Formula  Space group  Case  Method  Remark  Result
AlN  P6₃mc  wurtzite structure, in compression along [2-1-10], other stresses relaxed  DFT (PBEsol)  past the first instability in r2SCAN  compressive Cauchy stress at a compressive strain of 14% 66.4 GPa
BAs  F4̄3m  in compression along [111], other stresses relaxed  DFT (r2SCAN)  -  compressive Cauchy stress at a compressive strain of 12% 50.6 GPa; compressive Cauchy stress at a compressive strain of 14% 59.9 GPa; compressive Cauchy stress at a compressive strain of 16% 69.1 GPa; compressive Cauchy stress at a compressive strain of 18% 78.0 GPa; compressive Cauchy stress at a compressive strain of 20% 86.3 GPa; compressive Cauchy stress at a compressive strain of 22% 93.3 GPa